Compound & System & Method & Remark & Result \\
\hline
SiO$_{2}$ (amorphous, surface OH: 4.1 nm⁻²) & band of the symmetric Si-O stretch of OH bonded to Si (mixed with the Si-O stretch of OH bonded to Si; one mode per cell), 1.5 nm² cell & DFT-PBEsol & one small patch, and a learned potential made the glass & mean bond distance of the stretching bonds 1.633 Å \\
NH$_{2}$/NH-terminated β-Si$_{3}$N$_{4}$(0001) (6.0 NH$_{2}$ nm⁻², 6.0 NH nm⁻²) & band of the N-H stretch of hydrogen-bonded NH2 bonded to Hf and Si (the higher in wavenumber of 2 such; one mode per cell) at the reacting site after the step N-HfCl(NH2)2* + NH3 → N-Hf(NH2)3* + HCl (earlier: HfCl4 binds at N-H and loses Cl as HCl, then NH3 replaces the grafted group's Cl with NH2, releasing HCl (twice)), 1.5 nm² cell & r2SCAN+rVV10 & the product may have lower forms & mean bond distance of the stretching bonds 1.021 Å; Cartesian force constant of the bonded pair projected onto the bond axis 37.7 eV/Å²; H-bond contact distance between H and N 2.07 Å \\